We ran BEEF-vdW on rev-vdW-DF2 geometries on an ordered monolayer of the carboxylic acid C12H25NO2 (R-COOH → RCOO* + H*, R = 11-aminoundecyl, H* on a surface anion) on clean (101) facet of anatase-phase TiO2 (2.58 molecules per nm², 1 per cell) (remark: this kind of calculation missed its lab check; such changes were mostly too negative) and found that its change in work function after coating, taken as the vacuum-level step with band bending neglected is -1.25 eV. We ran optB88-vdW on rev-vdW-DF2 geometries on an ordered monolayer of the thiol C7H8S (R-SH → RS* + ½ H2, R = benzyl) on clean Ir(111) (3.93 molecules per nm², 2 per cell) (remark: this kind of calculation missed its lab check; such changes were mostly too negative; noisy by about 0.05 eV) and found that its work function shift relative to the uncoated surface is -1.86 eV. We ran BEEF-vdW on rev-vdW-DF2 geometries on an ordered monolayer of the thiol C11H22S (R-SH → RS* + H*, R = undec-10-enyl, H* on a surface anion) on uncovered (10-10) surface of hexagonal wurtzite-type ZnO (2.98 molecules per nm², 1 per cell) (remark: this kind of calculation missed its lab check; such changes were mostly too negative) and found that its change in work function after coating, taken as the vacuum-level step with band bending neglected is -0.95 eV. We ran rev-vdW-DF2 on an ordered monolayer of the amine C12H27N (R-NH2 → RNH2*, R = dodecyl) on clean Nb(110) (5.21 molecules per nm², 2 per cell) (remark: this kind of calculation missed its lab check; such changes were mostly too negative) and found that its work function shift relative to the uncoated surface is -2.79 eV. We ran optB88-vdW on rev-vdW-DF2 geometries on an ordered monolayer of the carboxylic acid C12H22O2 (R-COOH → RCOO* + ½ H2, R = undec-10-enyl) on clean Al(111) (4.15 molecules per nm², 2 per cell) (remark: this kind of calculation missed its lab check; such changes were mostly too negative; noisy by about 0.05 eV; a thicker slab binds a little more weakly) and found that its work function shift relative to the uncoated surface is -1.24 eV. We ran optB88-vdW on rev-vdW-DF2 geometries on an ordered monolayer of the carboxylic acid C19H38O2 (R-COOH → RCOO* + ½ H2, R = octadecyl) on pristine Ta-terminated θ-TaN (0001) surface (4.48 molecules per nm², 1 per cell) (remark: this kind of calculation missed its lab check; such changes were mostly too negative; noisy by about 0.05 eV; a carboxylate has bent over, and binds through its carbon too) and found that its work function shift relative to the uncoated surface is -2.30 eV. We ran r2SCAN+rVV10 on rev-vdW-DF2 geometries on an ordered monolayer of the alkyne C20H38 (R-C≡CH → RCC* + ½ H2, R = octadecyl) on bare RuAl(110) surface (3.19 molecules per nm², 2 per cell) (remark: this kind of calculation missed its lab check; r2SCAN+rVV10's magnetism here may be an artefact; such changes were mostly too negative) and found that its work function shift relative to the uncoated surface is -1.17 eV. When an ordered monolayer of the phosphonic acid C7H9O3P (R-PO(OH)2 → RPO3H* + H*, R = benzyl, H* on a surface anion) on (001) face of bare monoclinic WO3 (3.69 molecules per nm², 2 per cell) is calculated with r2SCAN+rVV10 on rev-vdW-DF2 geometries (remark: this kind of calculation missed its lab check; such changes were mostly too negative; protons moved, so the layer isn't quite the equation's product), the change in work function after coating, taken as the vacuum-level step with band bending neglected is -1.79 eV. We ran optB88-vdW on rev-vdW-DF2 geometries on an ordered monolayer of the thiol C18H38S (R-SH → RS* + H*, R = octadecyl, H* on a surface anion) on β-Ga2O3, clean (010) surface (4.37 molecules per nm², 3 per cell) (remark: this kind of calculation missed its lab check; such changes were mostly too negative) and found that its change in work function after coating, taken as the vacuum-level step with band bending neglected is -1.60 eV. We ran r2SCAN+rVV10 on rev-vdW-DF2 geometries on an ordered monolayer of the alkyne C10H18 (R-C≡CH → RCC* + ½ H2, R = octyl) on clean Ag(111) (4.63 molecules per nm², 1 per cell) (remark: this kind of calculation missed its lab check; such changes were mostly too negative) and found that its work function shift relative to the uncoated surface is -1.59 eV. When an ordered monolayer of the carboxylic acid C3H6O2 (R-COOH → RCOO* + ½ H2, R = ethyl) on bare NiAl(110) surface (3.46 molecules per nm², 2 per cell) is calculated with BEEF-vdW on rev-vdW-DF2 geometries (remark: this kind of calculation missed its lab check; such changes were mostly too negative), the work function shift relative to the uncoated surface is -1.63 eV. When an ordered monolayer of the phosphonic acid C11H23O3P (R-PO(OH)2 → RPO3H* + ½ H2, R = undec-10-enyl) on clean Cu(100) (3.94 molecules per nm², 1 per cell) is calculated with BEEF-vdW on rev-vdW-DF2 geometries (remark: this kind of calculation missed its lab check; such changes were mostly too negative), the work function shift relative to the uncoated surface is -0.92 eV. We ran rev-vdW-DF2 on an ordered monolayer of the thiol C6HF5S (R-SH → RS* + ½ H2, R = pentafluorophenyl) on bare Mo(110) (4.09 molecules per nm², 2 per cell) (remark: this kind of calculation missed its lab check; such changes were mostly too negative) and found that its work function shift relative to the uncoated surface is 0.21 eV. We ran BEEF-vdW on rev-vdW-DF2 geometries on an ordered monolayer of the phosphonic acid C7H9O3P (R-PO(OH)2 → RPO3H* + ½ H2, R = benzyl) on bare Ru(0001) (3.97 molecules per nm², 2 per cell) (remark: this kind of calculation missed its lab check; such changes were mostly too negative) and found that its work function shift relative to the uncoated surface is -2.13 eV. When an ordered monolayer of the thiol C11H25NS (R-SH → RS* + H*, R = 11-aminoundecyl, H* on a surface anion) on bare AlN(10-10) (2.59 molecules per nm², 2 per cell) is calculated with optB88-vdW on rev-vdW-DF2 geometries (remark: this kind of calculation missed its lab check; such changes were mostly too negative), the change in work function after coating, taken as the vacuum-level step with band bending neglected is -1.43 eV. When an ordered monolayer of the carboxylic acid C19H38O2 (R-COOH → RCOO* + H*, R = octadecyl, H* on a surface anion) on bare rutile SnO2(110) (3.11 molecules per nm², 2 per cell) is calculated with rev-vdW-DF2 (remark: this kind of calculation missed its lab check; sensitive to the slab's thickness; such changes were mostly too negative), the change in work function after coating, taken as the vacuum-level step with band bending neglected is -1.73 eV. When an ordered monolayer of the phosphonic acid C18H39O3P (R-PO(OH)2 → RPO3H* + ½ H2, R = octadecyl) on clean W(110) (4.72 molecules per nm², 1 per cell) is calculated with BEEF-vdW on rev-vdW-DF2 geometries (remark: this kind of calculation missed its lab check; such changes were mostly too negative), the work function shift relative to the uncoated surface is -3.04 eV. When an ordered monolayer of the carboxylic acid C13H26O2 (R-COOH → RCOO* + ½ H2, R = dodecyl) on clean Re(0001) (3.81 molecules per nm², 1 per cell) is calculated with BEEF-vdW on rev-vdW-DF2 geometries (remark: this kind of calculation missed its lab check; such changes were mostly too negative), the work function shift relative to the uncoated surface is -1.54 eV. We ran r2SCAN+rVV10 on rev-vdW-DF2 geometries on an ordered monolayer of the thiol C18H38S (R-SH → RS* + ½ H2, R = octadecyl) on bare TiC(100) surface (3.57 molecules per nm², 1 per cell) (remark: this kind of calculation missed its lab check; such changes were mostly too negative) and found that its work function shift relative to the uncoated surface is -1.88 eV. When an ordered monolayer of the alkyne C12H5F17 (Ge-H* + R-C≡CH → Ge-CH=CHR*, R = 1H,1H,2H,2H-perfluorodecyl) on Ge(111) with every atop Ge site capped by one H atom (3.61 molecules per nm², 2 per cell) is calculated with rev-vdW-DF2 (remark: this kind of calculation missed its lab check; such changes were mostly too negative), the change in work function after coating, taken as the vacuum-level step with band bending neglected is 0.78 eV. We ran BEEF-vdW on rev-vdW-DF2 geometries on an ordered monolayer of the phosphonic acid C18H39O3P (R-PO(OH)2 → RPO3H* + ½ H2, R = octadecyl) on clean Co(0001) (3.81 molecules per nm², 1 per cell) (remark: this kind of calculation missed its lab check; such changes were mostly too negative) and found that its work function shift relative to the uncoated surface is -1.34 eV. We ran optB88-vdW on rev-vdW-DF2 geometries on an ordered monolayer of the carboxylic acid C11H5F17O2 (R-COOH → RCOO* + H*, R = 1H,1H,2H,2H-perfluorodecyl, H* on a surface anion) on bare GaN(10-10) (2.03 molecules per nm², 1 per cell) (remark: this kind of calculation missed its lab check; such changes were mostly too negative) and found that its change in work function after coating, taken as the vacuum-level step with band bending neglected is -0.41 eV. We ran optB88-vdW on rev-vdW-DF2 geometries on an ordered monolayer of the alcohol C18H38O (R-OH → RO* + ½ H2, R = octadecyl) on bare Rh(111) (4.02 molecules per nm², 1 per cell) (remark: this kind of calculation missed its lab check; such changes were mostly too negative; noisy by about 0.05 eV) and found that its work function shift relative to the uncoated surface is -2.01 eV. When an ordered monolayer of the alkyne C14H26 (R-C≡CH → RCC* + ½ H2, R = dodecyl) on clean Ta(110) (3.72 molecules per nm², 2 per cell) is calculated with optB88-vdW on rev-vdW-DF2 geometries (remark: this kind of calculation missed its lab check; such changes were mostly too negative; noisy by about 0.05 eV), the work function shift relative to the uncoated surface is -0.97 eV. We ran rev-vdW-DF2 on an ordered monolayer of the alkyne C20H38 (R-C≡CH → RCC* + ½ H2, R = octadecyl) on clean Pt(111) (3.75 molecules per nm², 1 per cell) (remark: this kind of calculation missed its lab check; such changes were mostly too negative) and found that its work function shift relative to the uncoated surface is -2.35 eV. We ran optB88-vdW on rev-vdW-DF2 geometries on an ordered monolayer of the alkyne C10H18 (R-C≡CH → RCC* + ½ H2, R = octyl) on clean Ni(111) (3.85 molecules per nm², 1 per cell) (remark: this kind of calculation missed its lab check; such changes were mostly too negative; noisy by about 0.05 eV) and found that its work function shift relative to the uncoated surface is -1.39 eV. We ran BEEF-vdW on rev-vdW-DF2 geometries on an ordered monolayer of the silanetriol C6H7F9O3Si (O-H* + R-Si(OH)3 → O-Si(OH)2R* + H2O, R = 1H,1H,2H,2H-perfluorohexyl) on fully OH-capped 4H-SiC(0001) surface, one OH per topmost Si (3.49 molecules per nm², 2 per cell) (remark: this kind of calculation missed its lab check; on the hexagonally stacked one of this polytype's two terraces; such changes were mostly too negative; the silanes aren't cross-linked; the uncoated slab has two close forms, which differ in work function) and found that its change in work function after coating, taken as the vacuum-level step with band bending neglected is 1.39 eV. We ran rev-vdW-DF2 on an ordered monolayer of the amine C18H39N (R-NH2 → RNH2*, R = octadecyl) on bare rutile GeO2(110) (4.2 molecules per nm², 3 per cell) (remark: this kind of calculation missed its lab check; sensitive to the slab's thickness; such changes were mostly too negative; not every molecule is bonded to the surface) and found that its change in work function after coating, taken as the vacuum-level step with band bending neglected is -2.98 eV.